Simulation summary

PSCl2F (space group Pnma) was studied in r2SCAN+rVV10, where its energy relative to competing phases equals 13 meV per atom.